Simulation summary

| formula | system | method | remark | log₁₀ of the barrier-crossing rate (s⁻¹ per free site) from the gas phase at 25 °C and 1 Torr | log₁₀ of the barrier-crossing rate (s⁻¹ per free site) from the gas phase at 250 °C and 1 Torr | log₁₀ of the barrier-crossing rate (s⁻¹ per free site) from the gas phase at 600 °C and 1 Torr | common logarithm of the rate coefficient in s⁻¹ for crossing the barrier from the adsorbed state at 25 °C | common logarithm of the rate coefficient in s⁻¹ for crossing the barrier from the adsorbed state at 250 °C | common logarithm of the rate coefficient in s⁻¹ for crossing the barrier from the adsorbed state at 600 °C |
|---|---|---|---|---|---|---|---|---|---|
| α-quartz SiO2(10-10) with 7.6 vicinal silanols per nm² | etch step (*O)2Si(OH)2 + H2O(g) → (*O)Si(OH)3 + *OH (H2O breaking the Si-O back bond, with a neighbouring group of the surface as the proton's relay; once the site has reacted with 1 H2O), 1.31 nm² cell | transition-state theory on rev-vdW-DF2//r2SCAN+rVV10 | r2SCAN+rVV10 missed its lab check on barriers; a higher saddle may lie on the way | -13.0 | -7.1 | -3.8 | -11.9 | -1.9 | 3.4 |
| bare Ge(111), with adatoms and rest atoms (2×2) | etch step CF3I(g) → CF3 (on 1 Ge) + I (on 1 Ge) (CF3I breaking its C-I bond), 1.66 nm² slab model | transition-state theory on r2SCAN+rVV10 | not checked against measurements | -0.9 | 0.1 | 0.8 | 3.8 | 7.5 | 9.5 |